Calculated properties

formula  symmetry  case  method  remark  result
TiAl3  I4/mmm  D0₂₂, uniaxial tension along [100], other stresses relaxed  r2SCAN meta-GGA  -  frequency of the softest non-translational phonon mode in a small supercell under 12.5% tensile strain (negative values denote imaginary modes) 2.87 THz
low-density amorphous InGaZnO4 (5.53 g/cm³)  -  O atom (neighbours Zn at 1.88 Å (which has 3 O), Zn at 1.93 Å (4 O), In at 2.01 Å (4 O); 3.39 Å from the defect) at an O vacancy (charge +2; the missing O was bonded to 2 In and 1 Zn; nearest metals Zn at 2.8 Å, In at 2.9 Å, Zn at 3.2 Å, In at 3.3 Å and Ga at 3.6 Å), spectrum broadened by 1 eV, photon energies calibrated using the experimental ZnO peak  LAK with a full core hole on r2SCAN geometries  not checked against measurements; a learned potential made the glass  O K-edge absorption cross section at the 1st of 4 peaks 0.87 Mb; O K-edge XAS intensity at the top of peak 2 of 4 (as a cross section) 0.72 Mb; σ_abs at the 3rd of 4 O K-edge peaks 0.50 Mb; photoabsorption cross-section σ at O K-edge peak 4 of 4 0.54 Mb